Compound  Symmetry  Theory  Remark  Result
cubic BN(110)/cubic C(110) interface  -  r²SCAN+rVV10 with HSE06 band edges  -  ΔEv (film relative to the substrate) -1.71 eV; ΔEc (film relative to the substrate) -1.22 eV
InAs(110)/hexagonal BN(0001) interface  -  r²SCAN+rVV10 with HSE06 band edges  -  ΔEv (film relative to the substrate) 1.64 eV; ΔEc (film relative to the substrate) -3.59 eV
Mg(0001) grown on Ba2ZrS4(001)  -  r²SCAN+rVV10  this method failed a lab check: work of separation  ideal work of separation (W_sep) 0.671 J m-2
Cu2BaS2  I41/amd, No. 141  r2SCAN meta-GGA  -  in-plane strain for the best match to the Si(001) substrate without symmetry breaking 14.9 %; minimum matching area on Si(001) within 2% lattice mismatch 207 Å²; misfit strain for the best simple symmetry-preserving match to Si(001) 14.9 %; ε_misfit on Si(001) (best simple lattice match) 14.9 %
Rb2S3(110) grown on hexagonal GaN(10-10), lattice match 2  -  r²SCAN+rVV10  -  ideal work of separation (W_sep) 0.562 J m-2; minimum distance across the interface d_min 2.35 Å; interfacial dipole -1.95 eV
In0.125Al0.875N/Al0.1875Ga0.8125N on AlN(0001)  -  HSE06 + SOC  -  ΔEc (second layer relative to the first layer) -0.362 eV; calculated band gap Eg of the first layer 4.46 eV; calculated band gap Eg of the second layer 3.69 eV
ZrRh2Si  Cmcm, No. 63  r2SCAN meta-GGA  -  bulk modulus B0 211 GPa
Pb3Ca2O8  R-3m, No. 166  DD-RSH-CAM with spin-orbit coupling  -  calculated excess of the smallest direct bandgap over the fundamental bandgap at the DD-RSH-CAM level 0.00 eV
GaP(100)/As2O5(100) interface  -  r²SCAN+rVV10 with HSE06 band edges  -  ΔEv (film relative to the substrate) 3.83 eV; ΔEc (film relative to the substrate) 2.26 eV
hexagonal CuAlO2(11-20)/trigonal SiO2(10-10) interface  -  r²SCAN+rVV10 with HSE06 band edges  -  ΔEv (film relative to the substrate) 2.78 eV; ΔEc (film relative to the substrate) -1.58 eV
I-4 ZnGa2Te4(100) on Fd-3m ZnAl2O4(100)  -  r²SCAN+rVV10  -  ideal work of separation (W_sep) 1.06 J m-2; minimum distance across the interface d_min 1.90 Å; interfacial dipole 0.450 eV
film of Mg(0001) on Ba3P14(011)  -  r²SCAN+rVV10 with HSE06 band edges  this method failed a lab check: a barrier's change between two metals on one substrate  electron injection barrier 0.609 eV; hole injection barrier 1.83 eV